When the elementary step CH2C(O)CHC(C)O* + * → CC(O)CHCO* + CH2* on Co(0001) is calculated with harmonic transition-state theory on rev-vdW-DF2 (remark: this method missed its lab check on barriers), the 200 °C forward rate constant, log10(k/s⁻¹) is 3.9, the 300 °C forward rate constant, log10(k/s⁻¹) is 5.6, the 400 °C forward rate constant, log10(k/s⁻¹) is 6.8 and the log10 of the site-normalized backward rate constant in s⁻¹ at unit coverages, 300 °C is 9.8. We ran rev-vdW-DF2 on r2SCAN+rVV10 geometries on the reaction Si-O + H2O → Si-OH + H-O of one molecule with one Si-O bond in vitreous ZrSiO4 (mean of representative bonds, n = 3) (remark: the same calculation in r2SCAN+rVV10 missed its lab check on reaction energies; a learned potential made the glass; the search is unsure in glasses with a metal; at some sites the attacked bond doesn't fully break) and found that its reaction energy relative to the gas-phase molecule and the pristine glass (negative = exothermic) is 0.27 eV. We ran PBEsol ΔSCF on r2SCAN+rVV10 geometries on an N atom (bonded to 3 Si, and to Si of the surface) of intact adsorbed trisilylamine on dried amorphous SiO2 substrate with exposed, strained silicon sites and 1.4 × 10¹⁴ free OH groups per cm² (coverage = 0.69/nm2) (remark: its lab check passed, but had no case like this; one small patch, and a learned potential made the glass; the surface is metastable, as it has a lower form; at best metastable, as a reacted form is lower) and found that its N 1s binding energy (referenced to the vacuum level of the adsorbate-free surface, calibrated to one measured line) is 405.41 eV. We ran ωB97M-V/C-PCM//B3LYP-D4 on the wet-etch step in which aqueous HF2⁻ and NH4⁺ together break the W-O bond of the WO3 model WO2(OH)-OWO2OH (extra explicit H2O: 3, etchant: 1 mol/L, preassociated, pathway: metal binds incoming ligand first) (remark: this method missed its lab check; the metal has fewer neighbors than in many solids, so may react far more easily than its film; the metal may hold too few waters; ωB97M-V's barriers on metals are below measured ones; forms with a further bridge, which can be much lower, were left out) and found that its activation free energy at 25 °C (largest rise from the reactants or any earlier minimum) is 63.2 kJ mol⁻¹ and its base-10 logarithm of the per-bond Eyring rate in s⁻¹ at 25 °C and a pre-associated etchant concentration of 1 mol L⁻¹ is 1.7.